Calculated properties

At the r2SCAN ΔSCF on r2SCAN+rVV10 geometries level, an O atom (in Cl3H2HfO3Zr; bonded to H, Zr and Hf) of the adsorbed product of the step Zr-O-H* + HfCl4 → Zr-O-HfCl3* + HCl (earlier: ZrCl4 binds at O-H and loses Cl as HCl, then H2O replaces the grafted group's Cl with OH, releasing HCl (three times)) on OH-terminated α-cristobalite SiO2(101) bearing 4.9 single Si–OH groups per square nanometer (coverage = 0.61/nm2) (remark: its lab check passed, but had no case like this; the product may have lower forms) shows a core-level O 1s binding energy (from the vacuum level of the adsorbate-free surface, calibrated to one measured line) of 538.48 eV, a core-level O 1s binding-energy shift (relative to the substrate's own line) of 0.51 eV, an initial-state part of the O 1s shift (relative to the substrate's own line) of 0.70 eV and a final-state (screening) part of the O 1s shift (relative to the substrate's own line) of -0.19 eV.